Computed values

We ran RPBE-D3//r2SCAN+rVV10 on O2 on fluorinated rutile SnO2(110) (4.7 terminal F and 4.7 bridging F per nm²) (coverage 0.78 per nm², intact) (remark: not checked against measurements; the gap nearly closes, so it's sensitive to the cell and method; depends on the slab's thickness) and found that its ΔE_ads (negative means binding) is -0.12 eV.

When atomic O adsorbed on Rh(111) precovered with 1.9 acac per nm² (1.57 nm² cell, acac: acetylacetonate) is calculated with RPBE//rev-vdW-DF2 (remark: the same calculation in rev-vdW-DF2 missed its lab check on clean surfaces), the reaction energy of formation from gaseous H2O and gaseous H2 is 0.74 eV.

We ran PBE0-D3(BJ)//ωB97X-D3(BJ) on the dissociative (e,2e) reaction of gas-phase C2F5I leading to neutral CF3CFI and the F⁺ ion (parent molecule: pentafluoroiodoethane) and found that its thermodynamic threshold energy at 0 K is 22.13 eV.

We ran transition-state theory on optB88-vdW//r2SCAN+rVV10 (no better than guessing on published processes) on the initial uptake of MoF6 with no inhibitor on bare Cu(111) versus amorphous Si3N4 with 4.3 NH2 and 4.3 NH per nm² (precursor at 10 Pa) (remark: r2SCAN+rVV10 missed its lab check on sticking probabilities; first steps on ideal surfaces, not a film's selectivity; one patch of a glass that a learned potential made; the limits are for a further step that takes 1 s or no time; the slab has a lower form; this approach missed its lab check on selectivity) and found that its lower bound on the base-10 logarithm of the uptake rate on Cu(111) relative to Si3N4 at 250 °C is -15.9, its lower bound on the base-10 logarithm of the uptake rate on Cu(111) relative to Si3N4 at 400 °C is -14.3, its lower bound on the base-10 logarithm of the uptake rate on Cu(111) relative to Si3N4 at 550 °C is -14.5, its log10(uptake rate on Cu(111) / uptake rate on Si3N4) at 250 °C, upper limit is -5.2, its log10(uptake rate on Cu(111) / uptake rate on Si3N4) at 400 °C, upper limit is -3.3 and its log10(uptake rate on Cu(111) / uptake rate on Si3N4) at 550 °C, upper limit is -2.3.

When SiH3I* → SiH3* + I* on the Si-terminated NbSi2(10-12) surface is calculated with rev-vdW-DF2 (remark: not checked against measurements), the surface reaction energy ΔE, each adsorbate in its own cell is -1.44 eV.

We ran HSE06 ΔSCF on r2SCAN+rVV10 geometries on a Co atom (bonded to 5 C and Co; one of 2 alike) of gaseous dicobalt hexacarbonyl tert-butylacetylene (CCTBA) (isolated molecule) (remark: less sure for a transition metal in a compound) and found that its core-level Co 2p3/2 binding-energy shift (relative to Co bonded to 7 C in gaseous CoCp(CO)2) is 0.16 eV.

When Li(i) migration in Ti5Si3 [P6_3/mcm, No. 193] is calculated with optB86b-vdW on r2SCAN geometries (remark: not checked against measurements), the diffusion barrier along [001] is 0.23 eV, the migration barrier in all three dimensions is 2.19 eV and the solution energy at the highest saddle point, relative to bulk Li is 2.07 eV.

We ran rev-vdW-DF2//r2SCAN+rVV10 on the etch step (*Ge)GeCl3 + Cl(g) → *Ge• + GeCl4(g) (Cl• breaking the last Ge-Ge back bond; once the site has reacted with 2 Cl2) on Si0.5Ge0.5(100)-(2×1) surface, each dimer atom capped by one Cl (at a site where one Ge atom starts bonded to Cl at 2.17, Cl at 2.17, Cl at 2.18, Ge at 2.57 Å, 1.22 nm² cell) (remark: r2SCAN+rVV10 missed its lab check on barriers; a lower path may exist; includes the strain of a crowded layer; one random arrangement of the alloy; semilocal DFT tends to lower or remove radicals' barriers; without the halogen atom's spin-orbit coupling) and found that its ΔE_TS (relative to the separated reactants) is -0.23 eV.